Calculated properties

Calculations on an isolated Ru adatom on Ru(0001) with in-surface Al at a concentration of 1/4 ML with transition-state theory on RPBE with PBEsol's prefactor (remark: not checked against measurements; functionals disagree on its spin; the added element's arrangement is assumed) yield a single-path hopping rate in the most favourable direction at 25 °C of 36 s⁻¹, a single-path hopping rate in the most favourable direction at 100 °C of 5800 s⁻¹, a single-path hopping rate in the most favourable direction at 250 °C of 1.9e+06 s⁻¹ and a single-path hopping rate in the most favourable direction at 400 °C of 4.7e+07 s⁻¹.